First-principles data

hexagonal MgRh$_{2}$ (space group P6$_{3}$/mmc, No. 194); r2SCAN meta-GGA; elastic constant C$_{11}$ 284 GPa; elastic constant C$_{12}$ 129 GPa; elastic constant C$_{13}$ 103 GPa; elastic constant C$_{33}$ 286 GPa; elastic constant C$_{44}$ 33.0 GPa
tetragonal La$_{2}$Pd$_{2}$Sb (space group P4/mbm, No. 127); r2SCAN meta-GGA; DOS at E$_{F}$ with SOC 0.66 per eV per atom
rhombohedral IrPt$_{2}$Cu (space group R$\bar{3}$m, No. 166); r2SCAN meta-GGA; formation energy from the elements 0.0 eV atom⁻¹
monoclinic La$_{4}$NiS$_{7}$ (space group C2/m, No. 12); r2SCAN meta-GGA; formation energy from the elements -2.1 eV atom⁻¹
triclinic RbAg$_{2}$VBr$_{6}$ (space group P1, No. 1); r²SCAN+U+rVV10; magnetic moment per atom 0.2 μB per atom
rhombohedral ScIr$_{3}$Si$_{7}$ (space group R$\bar{3}$c, No. 167); r2SCAN meta-GGA; 400–700 nm absorption cross section per volume of a sphere in water in the small-particle limit 6.8 μm²/μm³; 700–1350 nm absorption cross section per volume of a sphere in water in the small-particle limit 1.8 μm²/μm³
Hf3Pt3Zn2 (space group P63/mcm); r2SCAN meta-GGA; calculated E$_{gap}$ 0.0 eV
tetragonal UNiB$_{4}$ (space group I4/mmm, No. 139); r2SCAN meta-GGA; cell volume per atom 10 Å3/atom
orthorhombic LaRh$_{5}$P$_{3}$ (space group Cmcm, No. 63); r2SCAN meta-GGA; EFG V$_{zz}$ (La) 3.68 ×10²¹ V/m²; La-site field-gradient asymmetry parameter 0.08; La quadrupolar coupling magnitude 18.3 MHz; highest zero-field quadrupole resonance frequency of the La nuclei 3.92 MHz
monoclinic UCr₂K₂Se₆ (space group C2/m, monoclinic); r²SCAN+rVV10; average electron effective mass 1.10 m_0
monoclinic SnN$_{2}$Te$_{2}$ (space group C2/m, No. 12); HSE06 hybrid DFT; calculated minimum direct band gap 0.68 eV; calculated energy gap including spin-orbit interaction 0.00 eV
rhombohedral Ag$_{3}$Sc$_{3}$ZrSe$_{8}$ (space group R$\bar{3}$m, No. 166); r2SCAN meta-GGA; average net Bader charge per Ag atom 0.47 e; average net Bader charge per Sc atom 1.80 e; average net Bader charge per Zr atom 2.09 e; average net Bader charge per Se atom -1.11 e